The Ga–H complex (Ga<sub>Ge</sub>–H<sub>i</sub>) in rutile GeO<sub>2</sub> (ground-state configuration in each charge state) was studied in hybrid DFT (HSE06) (remark: not checked against measurements), where its relaxation volume ΔV<sub>rel</sub> of the 0 charge state equals 5.3 Å^3, its slope of the defect formation energy versus biaxial strain in the (001) plane (tensile positive) for charge state 0 equals -109 meV/%, its minimum ∂E<sub>form</sub>/∂ε over orientations, uniaxial tension along [100] with lateral relaxation, charge state 0 equals -65 meV/% and its maximum ∂E<sub>form</sub>/∂ε over orientations, uniaxial tension along [100] with lateral relaxation, charge state 0 equals 5 meV/%.
aqueous-phase oxidation by peroxyacetic acid of the Si-Si bond in silicon modeled as a SiF<sub>3</sub>-SiH<sub>2</sub>SiH<sub>3</sub> cluster (3 extra explicit H2O, [etchant] = 1 M, multistep oxidation pathway) was studied in ωB97M-V/C-PCM//B3LYP-D4 (remark: this method missed its lab check; the change with temperature is unreliable), where its decadic logarithm of the Eyring–Polanyi rate per bond in s⁻¹ at 80 °C with etchant at 1 mol dm⁻³ equals 2.0.
The band of the skeletal bend at N bonded to two C and two Ir (mixed with the rock of CH3 bonded to N; the highest in wavenumber of 3 such; one mode per cell) at the reacting site before the step NMe2* + H* → HNMe2 (earlier: HNMe2 dissociates at a bond to H) on clean Ir(111) surface (computational cell 1.0 nm² in area) was studied in DFT (PBEsol) (remark: not checked against measurements), where its per-cell infrared absorption intensity for light polarized normal to the surface equals 0.1 km/mol.
bilayer CaBr<sub>2</sub> in the CdI<sub>2</sub> structure, parallel, AbC AbC stacked (stacking listed bottom to top, anions in uppercase) was studied in r2SCAN+rVV10, where its perpendicular distance between facing atomic planes of neighbouring layers equals 3.157 angstrom, its interlayer shear mode frequency in the rigid-layer approximation equals 15.2 1/cm and its interlayer breathing frequency ω<sub>LB</sub> in the rigid-layer model equals 29.2 1/cm.
NO adsorbed on Rh(111) precovered with 2.5 Me-amd per nm² (1.57 nm² cell, Me-amd: N,N'-dimethylacetamidinate) was studied in RPBE//rev-vdW-DF2 (remark: the same calculation in rev-vdW-DF2 missed its lab check on clean surfaces; the clean surface's cell may differ in width), where its change in adsorption energy relative to the clean surface (positive = weaker binding) equals 0.00 eV.
Ru at an interstitial site (Ru<sub>i</sub>) in ordered In<sub>0.25</sub>Al<sub>0.75</sub>As in P-43m, cubic (alloy with ordered site occupancies) was studied in hybrid DFT (HSE06) (remark: a lower state may be missing; this method missed its lab check), where its most positive stable charge state equals 2 e.
Within HSE06 on r2SCAN geometries, an O atom (bonded to 1 In and 3 Zn; 3.90 Å from the defect) at interstitial H (charge +1; as a hydroxyl; nearest metals Zn at 2.5 Å, Zn at 2.5 Å, In at 2.7 Å, In at 2.7 Å and In at 2.7 Å) in amorphous In-Ga-Zn oxide (In:Ga:Zn = 1:1:2) (remark: such values missed their lab check; a learned potential made the glass; includes a lasting rearrangement of the glass) is found to have an oxygen-17 quadrupolar coupling C_Q of -2.79 MHz.
Within LAK on r2SCAN geometries, Re-doped InGaZnO<sub>4</sub> (R3m, 11.1% of Ga sites substituted, 1.4×10²¹ cm⁻³) (crystalline, separate Ga and Zn layers, periodic dopants (q = 0, site sym. m), undoped r2SCAN cell, w/o SOC) (remark: not checked against measurements; another form is close in energy, and other methods may prefer it) is found to have a change in VBM energy due to doping, with the host atom cores as reference of -0.032 eV, a band-unfolding weight of the VBM state of 90 %, a Re contribution to the valence band maximum of 1.1 % and a VB edge exchange splitting (minority spin minus majority spin) of 0.039 eV.
CdTe in F-43m (in biaxial tension in (100), equal strains in the plane, free along its normal) was studied in RPBE (remark: not checked against measurements; in r2SCAN an instability sets in before the peak), where its theoretical strength σ<sub>th</sub> under biaxial loading (first maximum of true stress vs. strain) equals 6.62 GPa and its in-plane equibiaxial strain ΔL/L<sub>0</sub> at the stress peak equals 27 %.
Within transition-state theory on rev-vdW-DF2//r2SCAN+rVV10, the reaction O-H* + POCl3 → O-POCl2* + HCl (first ligand exchange) on SiO<sub>2</sub>(101) (α-cristobalite, 4.9 single silanols/nm²) (simulation box cross-sectional area: 1.63 nm2) (remark: r2SCAN+rVV10 missed its lab check on barriers) is found to have a log10(k/s⁻¹) from the adsorbed state at 300 °C of -1.2 and a log10(k/s⁻¹) from the adsorbed state at 400 °C of 0.7.
tetragonal (P42/nmc) Hf0.25Zr0.75O2 with Y on 6.25% of the cation sites and compensating vacancies on 1.56% of the O sites (stress-free, one quasi-random Zr23Hf7Y2O63 cell) was studied in r2SCAN+rVV10, where its V per cation equals 33.56 Å^3.
Within DFT (r2SCAN), Mo at an interstitial site (Mo<sub>i</sub>) in Si<sub>2</sub>CN<sub>4</sub> in Aea2, orthorhombic (remark: the spin is unsure; a lower state may be missing) is found to have a Mo local moment for q = -3 (PAW sphere) of 0.82 Bohr magnetons and a Mo local moment for q = -4 (PAW sphere) of 1.55 Bohr magnetons.
Sb on Si's site near the interface of SiO2 on Si(001) (model 3) (layer: amorphous SiO<sub>2</sub>, distance from interface 2: 1.2 Å, bonded atoms: 4 O) was studied in HISS (remark: one site in one model; shallow levels aren't counted; includes a wider rearrangement of the stack), where its charge state of lowest formation energy with E<sub>F</sub> at the silicon valence band edge equals 1 e and its q at E<sub>F</sub> = E<sub>CBM</sub> of Si equals -1 e.
Within DFT (r2SCAN), the recoil ejection of H from the surface of H-terminated Si<sub>0.5</sub>Ge<sub>0.5</sub>(100)-(2×1) (one H per dimer atom) after addition of 1.6 HCl per nm² (1.22 nm² slab at 0 K, H launched along the outward normal from 0.49 Å below the top atom, 1 bond to substrate Ge) is found to have a pre-recoil H–Ge bond distance between the kicked species and the surface of 1.54 angstrom and a net atomic charge from Bader analysis of the H atom about to be kicked of -0.26 e.
A surface N atom (bonded to 2 H, and to C of the adsorbate; 2.0 Å above the adsorbate-free surface's top heavy atom) beside reacted CO2 (turned into CH2NO2 (with NH2 from the slab, on Hf)) on aminated m-HfO<sub>2</sub>(001) with 3.8 bridging NH<sub>2</sub>/nm² and 3.8 bridging OH/nm² (coverage 0.95 × 10¹⁴ cm⁻²) was studied in PBEsol ΔSCF on r2SCAN+rVV10 geometries (remark: its lab check passed, but had no case like this; the surface is metastable, as it has a lower form; other products may be lower), where its binding energy E<sub>b</sub> of the nitrogen 1s level with respect to the vacuum level of the surface without adsorbates (calibrated to one measured line) equals 405.03 eV.
An In atom (bonded to 5 O; 3.54 Å from the defect) at interstitial H (charge -1; as H on metal; nearest metals Zn at 1.7 Å, Zn at 1.8 Å, Zn at 2.8 Å, Zn at 3.1 Å and In at 3.5 Å) in amorphous InZnO_x (In/Zn = 1/1) was studied in DFT (r2SCAN) (remark: such values missed their lab check, which had only other elements; a learned potential made the glass; usually not the lowest form at this charge), where its QCC C_Q for In-115 equals 207 MHz and its electric field gradient asymmetry parameter equals 0.50.
interstitial H near the interface of Al2O3 on cation-terminated In0.5Ga0.5As(001) (0.6 Å into the amorphous Al2O3 from interface 1, the upper cation-terminated (001) face of In0.5Ga0.5As against Al2O3, bonded to 1 O at charge +1, bonded to 1 O at charge -1) was studied in HISS (remark: one site in one model; shallow levels aren't counted), where its thermodynamically stable charge state for all Fermi levels in the In<sub>0.5</sub>Ga<sub>0.5</sub>As gap equals 1 e.
Within rev-vdW-DF2, the CH<sub>2</sub>CHCH<sub>2</sub>* → CH<sub>2</sub>CCH<sub>2</sub>* + H* step on Si-terminated NiSi<sub>2</sub>(111) at a CH<sub>3</sub> precoverage of 5.2 nm⁻² (slab area 1.15 × 10⁻¹⁴ cm² per cell) (remark: this method missed its lab check on clean surfaces' barriers) is found to have an activation energy (E<sub>a</sub>) relative to the adsorbed reactant state of 1.32 eV, an activation barrier for the back reaction starting from separately adsorbed products of 1.03 eV and a transition-state destabilization relative to the clean surface, both energies referenced to the gas (positive = less stable) of 0.48 eV.
Within rev-vdW-DF2//r2SCAN+rVV10, the reaction O-H* + MgCp2 → O-Mg(C5H5)* + CpH (first ligand exchange) on anatase TiO<sub>2</sub>(001) with a terminal hydroxyl coverage of 4.7 OH/nm² (slab model with a 1.28 nm² lateral cell) (remark: r2SCAN+rVV10 missed its lab check on barriers; the path ends above the lowest product, and the step's own rise may be far lower) is found to have an overall kinetic barrier for reaction and desorption (largest cumulative climb between any state and a later one) of 0.36 eV.
the gas-phase dissociative ionization e⁻ + BMe2(acac) → BMe2⁺ + acac + 2 e⁻ (acac: acetylacetonato) was studied in r2SCAN-D4//ωB97X-D3(BJ) (remark: not checked against measurements), where its thermodynamic threshold (T = 0 K) equals 11.48 eV.
The metal atom (of those within 4 Å) whose 1s level changes most at interstitial H (charge +1) in amorphous InGaO_x (In/Ga = 1/1) was studied in LAK on r2SCAN geometries (remark: such values missed their lab check, which had only other elements; a learned potential made the glass; some sites include a lasting rearrangement of the glass), where its mean absolute ¹¹⁵In NQCC (C_Q) for 19 sites occupied by In equals 215 MHz, its ¹¹⁵In nuclear quadrupole coupling constant C_Q (absolute value, minimum over 19 indium sites) equals 67 MHz, its ¹¹⁵In quadrupole coupling e²qQ/h (C_Q), largest magnitude among 19 sites occupied by In equals 338 MHz, its 1σ dispersion in the magnitude of C_Q (e²qQ/h) for ¹¹⁵In over 19 indium sites equals 75 MHz, its mean magnitude of the ¹¹⁵In quadrupolar coupling constant C_Q over the 13 sites coordinated by 5 O equals 227 MHz and its mean magnitude of the ¹¹⁵In quadrupolar coupling constant C_Q over the 5 sites coordinated by 6 O equals 166 MHz.
Within optB86b-vdW on r2SCAN geometries, Ti impurity in OsAl in Pm-3m, cubic (element-rich limits at μ<sub>i</sub> = μ<sub>i</sub>(pure element) or where a vacancy formation energy reaches zero, other compounds neglected) (remark: the same calculation in r2SCAN missed its lab check; this route is in doubt) is found to have an equilibrium activation energy for diffusion by the Os vacancy mechanism, relative to its most stable site (Os-rich limit) of 5.40 eV and an equilibrium activation energy Q for diffusion via Os vacancies in the Al-rich limit, measured from its lowest-energy site of 3.22 eV.
Within DFT (r2SCAN), an extra Pb atom in hydrogenated amorphous silicon nitride (SiN:H) with 20% H (charge +2, mean over cells' lowest sites) (remark: this method missed its lab check; the glass is a bond-switching model; the guest binds to a flaw of the glass in some cells) is found to have a d<sub>min</sub>(Pb–X), X = any neighbouring atom of 2.42 angstrom.
Within DFT (r2SCAN), an O atom (bonded to 1 In, 1 Ga and 1 Zn; 2.74 Å from the defect) at two interstitial H from a split H2 (charge 0; as one H on metal and a hydroxyl; the metals nearest to either H are Zn at 1.7 Å, In at 2.1 Å, Zn at 2.5 Å, Zn at 2.5 Å and In at 2.7 Å) in melt-quenched amorphous InGaZnO<sub>4</sub> (quench rate 270 K/ps) (remark: not checked against measurements; a learned potential made the glass; with the core hole its sign may differ) is found to have an initial-state O 1s core-level shift (CLS) from the mean O binding energy in the defect-free film of 0.01 eV and an initial-state contribution to the O 1s binding energy shift, referenced to the same atom with no defect present of -0.35 eV.